Compound  System  Functional  Result
aqueous species AlF6³⁻  octahedral, singlet  ωB97M-V/SMD//B3LYP-D4 with no outer waters  partial charge on Al from IAO population analysis 1.47 e; average IAO charge per F ligand -0.74 e
aqueous [Al(NO2)(H2O)5]²⁺  octahedral, singlet, ligand bound by 1 O; ligand, in any protonation state: nitrite  ωB97M-V/SMD//B3LYP-D4 with no outer waters  partial charge on Al from IAO population analysis 1.53 e; q_IAO(NO2 ligand) -0.64 e; mean IAO charge of the aqua ligands 0.22 e; q_IAO(most positive H) 0.461 e